{"formula": "free-standing (001) slab of monoclinic (P21/c) Hf0.5Zr0.5O2 with 6 cation layers", "case": "Hf and Zr in alternate planes, 2×1 cell, bare, doped with 1 Ge for Hf per 53 Å² cell, dopants in the outermost cation layer at the face with the lower vacuum level before doping", "xc": "r²SCAN on r²SCAN+rVV10 geometries", "remark": "the same calculation in r2SCAN+rVV10 missed its lab check; includes a lasting rearrangement of the host", "Ge segregation energy relative to the film center, negative when favorable [eV per Ge]": -1.047}